Simulation summary

Within r2SCAN, tetragonal ZnAs2O4 (space group P42/mbc) is found to have a G of 24.6 GPa, a Young's modulus of elasticity of 64.7 GPa, a Poisson ratio (ν) of 0.32, a mass density of 4.64 g/cm3, a K of 57.3 GPa and a universal elastic anisotropy (A_U) of 3.5. Measurements on ZnAs2O4 (leiteite, P21/c) find a density of 4.62 g/cm³ (single crystal).

monoclinic Ba2TaN3 (space group C2/c) was studied in r2SCAN, where its G equals 31.4 GPa, its Young's modulus of elasticity equals 81.3 GPa, its Poisson ratio (ν) equals 0.30, its mass density equals 6.79 g/cm3, its K equals 65.3 GPa and its universal elastic anisotropy (A_U) equals 0.69.

tetragonal Ni2RhAl3 (space group P4/mmm) was studied in r2SCAN, where its G equals 92.6 GPa, its Young's modulus of elasticity equals 239 GPa, its Poisson ratio (ν) equals 0.29, its mass density equals 6.80 g/cm3, its K equals 189 GPa and its universal elastic anisotropy (A_U) equals 1.0.

Within r2SCAN, La3YNi8 (space group R3m) is found to have a G of 35.3 GPa, a Young's modulus of elasticity of 95.9 GPa, a Poisson ratio (ν) of 0.36, a mass density of 8.45 g/cm3, a K of 114 GPa and a universal elastic anisotropy (A_U) of 0.13.

Within r²SCAN+rVV10, tetragonal ThP2S6 (space group P42/m) is found to have a G of 11.6 GPa, a Young's modulus of elasticity of 30.0 GPa, a Poisson ratio (ν) of 0.29, a mass density of 3.43 g/cm3, a K of 20.9 GPa and a universal elastic anisotropy (A_U) of 3.1.

Within r²SCAN+rVV10, monoclinic Y5ZrSb6 (space group C2/m) is found to have a G of 43.8 GPa, a Young's modulus of elasticity of 109 GPa, a Poisson ratio (ν) of 0.25, a mass density of 6.14 g/cm3, a K of 71.3 GPa and a universal elastic anisotropy (A_U) of 1.3.

monoclinic C16H17ClO2Sn (space group Cc) was studied in r²SCAN+rVV10, where its G equals 4.9 GPa, its Young's modulus of elasticity equals 12.8 GPa, its Poisson ratio (ν) equals 0.31, its mass density equals 1.69 g/cm3, its K equals 10.8 GPa and its universal elastic anisotropy (A_U) equals 0.78.

Within r2SCAN, orthorhombic NbMnSi (space group Pnma) is found to have a G of 123 GPa, a Young's modulus of elasticity of 301 GPa, a Poisson ratio (ν) of 0.23, a mass density of 6.90 g/cm3, a K of 185 GPa and a universal elastic anisotropy (A_U) of 0.49.

Within r2SCAN, La2Zn4Al3Sn (space group P-4m2) is found to have a G of 39.1 GPa, a Young's modulus of elasticity of 99.7 GPa, a Poisson ratio (ν) of 0.27, a mass density of 5.93 g/cm3, a K of 73.6 GPa and a universal elastic anisotropy (A_U) of 0.18.

Within r2SCAN, tetragonal Y2IrGa8 (space group P4/mmm) is found to have a G of 47.9 GPa, a Young's modulus of elasticity of 122 GPa, a Poisson ratio (ν) of 0.27, a mass density of 7.57 g/cm3, a K of 88.0 GPa and a universal elastic anisotropy (A_U) of 0.23.

Within r2SCAN, orthorhombic BaZnGa (space group Imm2) is found to have a G of 15.4 GPa, a Young's modulus of elasticity of 39.6 GPa, a Poisson ratio (ν) of 0.29, a mass density of 5.73 g/cm3, a K of 29.0 GPa and a universal elastic anisotropy (A_U) of 1.2.

Co4Ni (space group Immm) was studied in r2SCAN, where its G equals 93.9 GPa, its Young's modulus of elasticity equals 245 GPa, its Poisson ratio (ν) equals 0.31, its mass density equals 9.12 g/cm3, its K equals 211 GPa and its universal elastic anisotropy (A_U) equals 2.2.

Within r2SCAN, hexagonal NdAuGe (space group P63mc) is found to have a G of 44.5 GPa, a Young's modulus of elasticity of 115 GPa, a Poisson ratio (ν) of 0.29, a mass density of 10.1 g/cm3, a K of 85.7 GPa and a universal elastic anisotropy (A_U) of 0.61.

BaSrMgSe3 (space group Pnma) was studied in r²SCAN+rVV10, where its G equals 23.8 GPa, its Young's modulus of elasticity equals 60.3 GPa, its Poisson ratio (ν) equals 0.27, its mass density equals 4.63 g/cm3, its K equals 43.2 GPa and its universal elastic anisotropy (A_U) equals 0.07.

Within r2SCAN, Cu4Zn3 (space group Immm) is found to have a G of 40.4 GPa, a Young's modulus of elasticity of 110 GPa, a Poisson ratio (ν) of 0.37, a mass density of 8.69 g/cm3, a K of 138 GPa and a universal elastic anisotropy (A_U) of 7.2.

La3Rh4Sn13 (space group Pm-3n) was studied in r2SCAN, where its G equals 50.9 GPa, its Young's modulus of elasticity equals 128 GPa, its Poisson ratio (ν) equals 0.26, its mass density equals 8.35 g/cm3, its K equals 90.0 GPa and its universal elastic anisotropy (A_U) equals 0.04.

orthorhombic Ho2Ni3Si5 (space group Ibam) was studied in r2SCAN, where its G equals 84.3 GPa, its Young's modulus of elasticity equals 212 GPa, its Poisson ratio (ν) equals 0.26, its mass density equals 7.31 g/cm3, its K equals 147 GPa and its universal elastic anisotropy (A_U) equals 0.19.

Within r²SCAN+U, monoclinic Na4CrSbO6 (space group C2) is found to have a G of 69.2 GPa, a Young's modulus of elasticity of 170 GPa, a Poisson ratio (ν) of 0.23, a mass density of 4.46 g/cm3, a K of 101 GPa and a universal elastic anisotropy (A_U) of 0.47.

Within r2SCAN, tetragonal Ca5AuZn2 (space group I4/mcm) is found to have a G of 13.1 GPa, a Young's modulus of elasticity of 34.8 GPa, a Poisson ratio (ν) of 0.33, a mass density of 3.85 g/cm3, a K of 33.9 GPa and a universal elastic anisotropy (A_U) of 0.62.

Within r2SCAN, monoclinic KMgPO4 (space group P21/c) is found to have a G of 23.4 GPa, a Young's modulus of elasticity of 60.9 GPa, a Poisson ratio (ν) of 0.30, a mass density of 2.55 g/cm3, a K of 49.7 GPa and a universal elastic anisotropy (A_U) of 0.30.

Within r2SCAN, orthorhombic Sc2ZrMoO8 (space group Cmmm) is found to have a G of 91.6 GPa, a Young's modulus of elasticity of 238 GPa, a Poisson ratio (ν) of 0.30, a mass density of 4.67 g/cm3, a K of 189 GPa and a universal elastic anisotropy (A_U) of 2.0.

Within r2SCAN, tetragonal ScPd5Sn (space group P4/mmm) is found to have a G of 55.7 GPa, a Young's modulus of elasticity of 148 GPa, a Poisson ratio (ν) of 0.33, a mass density of 9.65 g/cm3, a K of 146 GPa and a universal elastic anisotropy (A_U) of 0.73.

CuAl8 (space group I4/mmm) was studied in r2SCAN, where its G equals 50.2 GPa, its Young's modulus of elasticity equals 129 GPa, its Poisson ratio (ν) equals 0.28, its mass density equals 3.36 g/cm3, its K equals 99.6 GPa and its universal elastic anisotropy (A_U) equals 0.17.

Within r²SCAN+U, quadruple perovskite Cu3CdFe4O12 is found to have a G of 86.7 GPa, a Young's modulus of elasticity of 228 GPa, a Poisson ratio (ν) of 0.31, a mass density of 6.03 g/cm3, a K of 204 GPa and a universal elastic anisotropy (A_U) of 0.00.